The (100) facet of Ca2Ti2SnO8 (space group C2/m) (10.4 Å slab) was studied in PBEsol, where its conduction band minimum below the vacuum level equals 0.9 eV.

Within r²SCAN+D4, the (11-20) facet of Ba2AuN (space group R3m) (4.0 Å slab) is found to have a conduction band minimum below the vacuum level of 1.5 eV.

Within BEEF-vdW, the (111) surface of Rb2PdF6 (space group Fm-3m) (4.9 Å film) is found to have a conduction band minimum below the vacuum level of 4.6 eV.

Within r²SCAN+rVV10, a 2D form of ZrSnS4 (space group Pmn21) (2-layer stack) is found to have a conduction band minimum below the vacuum level of 6.3 eV.

Within HSE06, the (010) facet of KH2N (space group P21212) (10.5 Å slab) is found to have a conduction band minimum below the vacuum level of 0.8 eV.

Within HSE06, a slab cut parallel to the (101) plane of PtSi (≈8 Å thick, Pt → Ni substitution at the outermost Pt sites) (remark: doubtful) is found to have a conduction band minimum below the vacuum level of 4.5 eV.

Within MS-PBEl, a slab cut parallel to the (11-20) plane of Mg2PbS3 (thickness ≈ 8 Å, indices referred to the ordered cell) is found to have a conduction band minimum below the vacuum level of 2.9 eV.

The (11-20) facet of HgSbAs (space group P3m1) (4.0 Å slab) was studied in HSE06, where its conduction band minimum below the vacuum level equals 4.3 eV.

A 2D form of Sn3PtS8 (space group R-3m) (1-layer slab) was studied in LDA, where its conduction band minimum below the vacuum level equals 5.0 eV.

A 2D form of Sb4S2SeTe3 (space group Cm) (1-layer slab) was studied in rVV10 (remark: doubtful), where its conduction band minimum below the vacuum level equals 5.2 eV.

Within r2SCAN, the (100) surface of triclinic CuWO4 (space group P-1) (13.9 Å film) (remark: not the ground state) is found to have a conduction band minimum below the vacuum level of 5.3 eV.

Within HSEsol, Te at the Se position (site 1 of 2) in a sheet of Ge4SSe3 (16.7% Te doping) is found to have a conduction band minimum below the vacuum level of 3.2 eV.

Within LDA, I at the Br position in a sheet of YFBr2 (1 out of 18) is found to have a conduction band minimum below the vacuum level of 4.0 eV.

The (010) facet of AcCN2F (space group P21/m) (10.3 Å slab) was studied in HISS, where its conduction band minimum below the vacuum level equals 0.9 eV.

Within r²SCAN+D3(BJ), a 2D form of Mn2CoO6 (space group P-31m) (1-layer slab) is found to have a conduction band minimum below the vacuum level of 7.6 eV.

Within LDA, the (100) surface of Cu2CdSiS4 (space group I-42m) (13.5 Å film) is found to have a conduction band minimum below the vacuum level of 5.2 eV.

Within PBEsol, the (10-10) facet of Cs2PbF6 (space group P-3m1) (11.1 Å slab) is found to have a conduction band minimum below the vacuum level of 3.7 eV.

Within HISS, a sheet of PbMn2Br6 (space group C2/m) (1 layer) is found to have a conduction band minimum below the vacuum level of 3.3 eV.

Within PBEsol, the (010) facet of Cs2Cd2OSe2 (space group C2/m) (8.7 Å slab) is found to have a conduction band minimum below the vacuum level of 2.8 eV.

Within vdW-DF-cx, a slab cut parallel to the (100) plane of Rb2CdF2Cl2 (~9 Å thick, indexed on the ordered crystal's axes, outermost Cd replaced by Zn) is found to have a conduction band minimum below the vacuum level of 2.0 eV.

Within r2SCAN, the (100) facet of Na2ZnSiSe4 (space group I-4) (10.0 Å slab) is found to have a conduction band minimum below the vacuum level of 3.2 eV.

Within r2SCAN, the (100) facet of KNOF2 (space group Pnma) (13.8 Å slab) is found to have a conduction band minimum below the vacuum level of 3.7 eV.

Within HSE06, the (010) facet of Ge2STe (space group P21/m) (6.0 Å slab) is found to have a conduction band minimum below the vacuum level of 3.9 eV.

Within TM, a sheet of SnGeSe2 (space group P21/c) (1 layer) is found to have a conduction band minimum below the vacuum level of 3.3 eV.

Within TASK, the (010) facet of Tl3Cd2I7 (space group Pbam) (14.7 Å slab) is found to have a conduction band minimum below the vacuum level of 2.8 eV.

A slab cut parallel to the (11-20) plane of ScInS2 (thickness ≈ 7 Å, indices referred to the ordered cell) was studied in LDA, where its conduction band minimum below the vacuum level equals 4.3 eV.

The (11-20) facet of InGa3P3As (space group R3m) (5.9 Å slab) was studied in PBEsol, where its conduction band minimum below the vacuum level equals 4.9 eV.

Within SG4, Ge at the Si position in a sheet of ScSiSe3 (1 out of 8) is found to have a conduction band minimum below the vacuum level of 4.8 eV.

The (010) surface of Pb3Zn2S2Te3 (space group Cm) (4.1 Å film) was studied in PBEsol, where its conduction band minimum below the vacuum level equals 3.5 eV.

Within r²SCAN+D3(BJ), the (100) facet of Ga5PAs4 (space group I-4m2) (7.9 Å slab) is found to have a conduction band minimum below the vacuum level of 4.0 eV.

Within HSE06, the (101) facet of Ga2Te5 (space group I4/m) (5.1 Å slab) is found to have a conduction band minimum below the vacuum level of 4.2 eV.

Within HSE06, a 2D form of BiAsSe3 (space group R3m) (3-layer stack) is found to have a conduction band minimum below the vacuum level of 5.0 eV.